Simulation summary

Within PBEsol, a (112̄0) slab of hexagonal MoP (9.6 Å thick film) is found to have a surface energy σ of 2.72 J m-2.

A (112̄0) slab of Ge₃Si₂C in P3m1, trigonal (5.6 Å thick film) was studied in PET-OMAD-S (machine-learned potential), where its surface energy σ equals 0.85 J m-2.

A (101) slab of Ni₂B in I4/mcm, tetragonal (4.8 Å thick film) was studied in PBEsol, where its surface energy σ equals 2.63 J m-2.

A (100) slab of Ni₅Pd₂ in C2/m, monoclinic (8.3 Å thick film) was studied in LDA, where its surface energy σ equals 2.45 J m-2.

Within PBE, a (001) slab of rutile HfO₂ (4.9 Å thick film) is found to have a surface energy σ of 2.24 J m-2.

Within LDA, a (112̄0) slab of GaAl₂P₂As in P3m1, trigonal (7.9 Å thick film) (remark: doubtful: it includes the strain energy of another functional's geometry) is found to have a surface energy σ of 0.99 J m-2.

Within PBEsol, a (112̄0) slab of AlGaP₂ in P3m1, trigonal (7.8 Å thick film) (remark: doubtful: it includes the strain energy of another functional's geometry) is found to have a surface energy σ of 0.86 J m-2.

The (001) surface of β-FeB in Pnma (4.0 Å film) was studied in PBE, where its surface energy σ equals 2.66 J m-2.

Within LDA, a (100) slab of CaSb₂ in Cmcm, orthorhombic (11.4 Å thick film) (remark: doubtful: it includes the strain energy of another functional's geometry) is found to have a surface energy σ of 0.85 J m-2.

The (001) surface of Hf2Au in I4/mmm (5.8 Å film) was studied in r2SCAN (remark: doubtful: it includes the strain energy of another functional's geometry), where its surface energy σ equals 2.98 J m-2.

A (100) slab of CoFeMn in I4mm, tetragonal (5.6 Å thick film) was studied in PBEsol, where its surface energy σ equals 2.79 J m-2.

A (110) slab of WGe₂ in I4/mmm, tetragonal (9.4 Å thick film) was studied in PBEsol, where its surface energy σ equals 1.93 J m-2.

Within r2SCAN, a (112̄0) slab of AlGa₄P₂As₃ in R3m, rhombohedral (7.9 Å thick film) (remark: doubtful: it includes the strain energy of another functional's geometry) is found to have a surface energy σ of 0.79 J m-2.

Within PBEsol, a (101̄0) slab of FeSi in P6₃/mmc, hexagonal (4.8 Å thick film) (remark: doubtful: it includes the strain energy of another functional's geometry) is found to have a surface energy σ of 1.87 J m-2.

Within PBEsol, the (10-11) surface of rhombohedral Sb in R-3m (10.8 Å film) (remark: doubtful: it includes the strain energy of another functional's geometry) is found to have a surface energy σ of 0.44 J m-2.

Within PBEsol, a (010) slab of AuLa in Cmcm, orthorhombic (11.4 Å thick film) is found to have a surface energy σ of 0.81 J m-2.

Within PET-OMat-S (machine-learned potential), the (010) surface of SnGe4Se2Te3 in Cm (8.2 Å film) is found to have a surface energy σ of 0.21 J m-2.

A (112̄0) slab of AgCo in R3̄m, rhombohedral (6.8 Å thick film) was studied in WC (remark: doubtful: it includes the strain energy of another functional's geometry), where its surface energy σ equals 1.59 J m-2.

Within SevenNet-0+D3(BJ) (machine-learned potential), a (110) slab of half-Heusler NiScSb in F4̄3m, cubic (6.4 Å thick film) is found to have a surface energy σ of 1.55 J m-2.

Within PBE, the (001) surface of B20 CoSi in P213 (6.7 Å film) is found to have a surface energy σ of 1.90 J m-2.

Within PBE, a (101̄0) slab of CuAuSb₂ in P3̄m1, trigonal (7.4 Å thick film) (remark: doubtful: it includes the strain energy of another functional's geometry) is found to have a surface energy σ of 0.26 J m-2.

Within MACE-MPA-0 (machine-learned potential), the (100) surface of In3NAs2 in Imm2 (4.0 Å film) is found to have a surface energy σ of 0.37 J m-2.

Within PET-OMAD-S (machine-learned potential), a (001) slab of SnCu₂Ag in Cmcm, orthorhombic (8.8 Å thick film) is found to have a surface energy σ of 0.93 J m-2.

The (100) surface of Ru4Cu3Al3 in C2/m (21.8 Å film) was studied in LDA (remark: doubtful: it includes the strain energy of another functional's geometry), where its surface energy σ equals 1.82 J m-2.